Simulation summary

According to PBE+D3(BJ), CdHgTe2 [P-4m2] has a shear modulus (Hill average) of 12.40 GPa, a Young's modulus (Hill average) of 34.36 GPa, an energy of mixing from HgTe and CdTe in the F-43m structure of -0.885 meV/atom, a transverse speed of sound in a polycrystal of 1.340 km/s and an elastic Debye temperature of 138.9 K.
At the MACE-MPA-0 (machine-learned potential) level, Ga4Al4P7As [P3m1, No. 156] shows a shear modulus (Hill average) of 42.04 GPa, a Young's modulus (Hill average) of 108.4 GPa, an elastic constant C11 of 142.8 GPa, an elastic constant C12 of 62.36 GPa, an elastic constant C13 of 45.71 GPa and an elastic constant C33 of 180.2 GPa.
At the MACE-MPA-0+D3(BJ) (machine-learned potential) level, SnSiO4 [P21] shows a shear modulus (Hill average) of 26.79 GPa, a Young's modulus (Hill average) of 61.32 GPa, a Poisson's ratio (Hill average) of 0.144, a longitudinal speed of sound in a polycrystal of 4.039 km/s, a transverse speed of sound in a polycrystal of 2.604 km/s and an elastic Debye temperature of 346.9 K.
At the MACE-MPA-0 (machine-learned potential) level, Ti4Pt4SnPb3 [P-43m, No. 215] shows a shear modulus (Hill average) of 37.69 GPa, a Young's modulus (Hill average) of 102.2 GPa, a highest zone-centre vibration of the computed cell of 214.7 cm⁻¹, an energy of mixing from TiPtSn and TiPtPb in the F-43m structure of -4.474 meV/atom, a Poisson's ratio (Hill average) of 0.356 and a longitudinal speed of sound in a polycrystal of 3.865 km/s.
According to PET-OMat-S (machine-learned potential), SrEuGe4 [I-4m2] has a shear modulus (Hill average) of 10.34 GPa, a Young's modulus (Hill average) of 28.74 GPa, an elastic constant C11 of 49.42 GPa, an elastic constant C12 of 40.79 GPa, an elastic constant C13 of 36.21 GPa and an elastic constant C33 of 70.34 GPa.
According to GGA-PBE, CdSnO3 [C2/m] has a shear modulus (Hill average) of 48.56 GPa, a Young's modulus (Hill average) of 122.9 GPa, a highest zone-centre vibration of the computed cell of 660.8 cm⁻¹, a Poisson's ratio (Hill average) of 0.266, a longitudinal speed of sound in a polycrystal of 4.810 km/s and a transverse speed of sound in a polycrystal of 2.717 km/s. Experiment gives CdSnO3 (perovskite structure, Pnma) a longitudinal speed of sound of 6.33 km/s (polycrystal) and a transverse speed of sound of 3.38 km/s (polycrystal).
At the PET-OMAD-S (machine-learned potential) level, CuSeS [Pmn21] shows a shear modulus (Hill average) of 26.96 GPa, a Young's modulus (Hill average) of 73.04 GPa, a highest zone-centre vibration of the computed cell of 371.3 cm⁻¹ and an energy of mixing from CuS2 and CuSe2 in the Pnnm structure of 17.00 meV/atom.
At the PET-OMat-S+D3(BJ) (machine-learned potential) level, InGa4AsP4 [I-4] shows a shear modulus (Hill average) of 42.30 GPa, a Young's modulus (Hill average) of 106.8 GPa, an elastic constant C11 of 122.1 GPa, an elastic constant C12 of 46.17 GPa, an elastic constant C13 of 56.42 GPa and an elastic constant C33 of 112.8 GPa.
According to PET-OMat-S (machine-learned potential), In3GaSb3N [Pm] has a shear modulus (Hill average) of 17.54 GPa, a Young's modulus (Hill average) of 46.46 GPa, a highest zone-centre vibration of the computed cell of 492.5 cm⁻¹ and an energy of mixing from In3GaN4 and In3GaSb4 in the Pm structure of 152.7 meV/atom.
According to PET-OMat-S (machine-learned potential), HfMoN2 [P-6m2, No. 187] has a shear modulus (Hill average) of 74.16 GPa, a Young's modulus (Hill average) of 202.5 GPa, an elastic constant C11 of 358.1 GPa, an elastic constant C12 of 268.2 GPa, an elastic constant C13 of 127.0 GPa and an elastic constant C33 of 491.3 GPa.
At the PET-OMat-S (machine-learned potential) level, Li2AuP [P6_3/mmc, No. 194] shows a shear modulus (Hill average) of 30.60 GPa, a Young's modulus (Hill average) of 78.46 GPa, an elastic constant C11 of 137.3 GPa, an elastic constant C12 of 66.15 GPa, an elastic constant C13 of 20.06 GPa and an elastic constant C33 of 85.62 GPa.
According to PET-MAD-S 1.6 (machine-learned potential), GaAl5Sb2As4 [Pmm2] has a shear modulus (Hill average) of 35.17 GPa, a Young's modulus (Hill average) of 88.39 GPa, a highest zone-centre vibration of the computed cell of 375.2 cm⁻¹, an energy of mixing from GaAl5As6 and GaAl5Sb6 in the Pmm2 structure of 18.80 meV/atom, a Poisson's ratio (Hill average) of 0.257 and a Vickers hardness (empirical estimate) of 5.310 GPa.
At the SevenNet-0 (machine-learned potential) level, Al4BSb2As3 [Imm2, No. 44] shows a shear modulus (Hill average) of 28.58 GPa, a Young's modulus (Hill average) of 75.62 GPa, a highest zone-centre vibration of the computed cell of 586.5 cm⁻¹, an energy of mixing from Al4BSb5 and Al4BAs5 in the Imm2 structure of -3.805 meV/atom, a Poisson's ratio (Hill average) of 0.323 and a Vickers hardness (empirical estimate) of 4.316 GPa.
According to GGA-PBEsol, MgSb2O6 [P42/mnm] has a shear modulus (Hill average) of 96.25 GPa, a Young's modulus (Hill average) of 243.7 GPa, an elastic constant C11 of 229.6 GPa, an elastic constant C12 of 144.8 GPa, an elastic constant C13 of 113.0 GPa and an elastic constant C33 of 378.9 GPa.
At the DFT-LDA level, rock-salt AlN shows a shear modulus (Hill average) of 251.7 GPa, a Young's modulus (Hill average) of 575.4 GPa, an elastic constant C11 of 489.2 GPa, an elastic constant C12 of 158.6 GPa, an elastic constant C44 of 333.6 GPa and a Poisson's ratio (Hill average) of 0.143. As measured, AlN (P63mc) has a shear modulus of 131 GPa and a Poisson's ratio of 0.24 (ceramic, 298 K, hot-pressed). As measured, AlN (hexagonal, P63mc) has a Young's modulus of 350 GPa (ceramic, approximate).
At the GGA-PBE level, ZrHf3O8 [C222, No. 21] shows a shear modulus (Hill average) of 46.97 GPa, a Young's modulus (Hill average) of 129.7 GPa, a highest zone-centre vibration of the computed cell of 783.3 cm⁻¹, a Poisson's ratio (Hill average) of 0.381, a longitudinal speed of sound in a polycrystal of 5.775 km/s and a transverse speed of sound in a polycrystal of 2.532 km/s.
According to PET-OMat-S (machine-learned potential), W4Ge3Si5 [Amm2] has a shear modulus (Hill average) of 142.9 GPa, a Young's modulus (Hill average) of 344.8 GPa and a Poisson's ratio (Hill average) of 0.207.
According to PET-MAD-S 1.6 (machine-learned potential), Mg4AlSb [R-3m, No. 166] has a shear modulus (Hill average) of 29.70 GPa, a Young's modulus (Hill average) of 72.70 GPa, an elastic constant C11 of 82.75 GPa, an elastic constant C12 of 23.58 GPa, an elastic constant C13 of 22.67 GPa and an elastic constant C33 of 91.85 GPa.
According to PET-MAD-S 1.6 (machine-learned potential), In3Ga2P3As2 [Cm, No. 8] has a shear modulus (Hill average) of 34.90 GPa, a Young's modulus (Hill average) of 88.65 GPa, a Poisson's ratio (Hill average) of 0.270, a Vickers hardness (empirical estimate) of 5.270 GPa, a longitudinal speed of sound in a polycrystal of 4.739 km/s and a transverse speed of sound in a polycrystal of 2.661 km/s.
At the PET-OMat-S (machine-learned potential) level, Ta3NbW4 [Pmmm, No. 47] shows a shear modulus (Hill average) of 70.12 GPa, a Young's modulus (Hill average) of 191.1 GPa, a highest zone-centre vibration of the computed cell of 229.2 cm⁻¹, an energy of mixing from Ta3W5 and Ta3Nb5 in the Pmmm structure of -3.139 meV/atom, a Poisson's ratio (Hill average) of 0.362 and a longitudinal speed of sound in a polycrystal of 4.421 km/s.
According to MACE-MPA-0+D3(BJ) (machine-learned potential), Al2Ga2SbAs3 [Cmm2, No. 35] has a shear modulus (Hill average) of 30.89 GPa, a Young's modulus (Hill average) of 80.89 GPa, a highest zone-centre vibration of the computed cell of 336.9 cm⁻¹, an energy of mixing from Al4SbAs3 and Ga4SbAs3 in the P-43m structure of -3.152 meV/atom, a Poisson's ratio (Hill average) of 0.310 and a Vickers hardness (empirical estimate) of 4.664 GPa.
According to MACE-MPA-0 (machine-learned potential), WAlN2 [P3m1, No. 156] has a shear modulus (Hill average) of 73.43 GPa, a Young's modulus (Hill average) of 199.1 GPa, an elastic constant C11 of 345.9 GPa, an elastic constant C12 of 195.1 GPa, an elastic constant C13 of 170.2 GPa and an elastic constant C33 of 310.0 GPa.
At the MACE-MPA-0 (machine-learned potential) level, CoPt2Ni [Pmmm] shows a shear modulus (Hill average) of 97.00 GPa, a Young's modulus (Hill average) of 255.2 GPa, a Poisson's ratio (Hill average) of 0.315, a longitudinal speed of sound in a polycrystal of 4.801 km/s, a transverse speed of sound in a polycrystal of 2.494 km/s and an elastic Debye temperature of 348.8 K.
At the EAM (force field) level, TaW2Mo2 [I4/mmm] shows a shear modulus (Hill average) of 121.2 GPa, a Young's modulus (Hill average) of 316.1 GPa, an elastic constant C11 of 423.5 GPa, an elastic constant C12 of 189.7 GPa, an elastic constant C13 of 190.9 GPa and an elastic constant C33 of 428.8 GPa.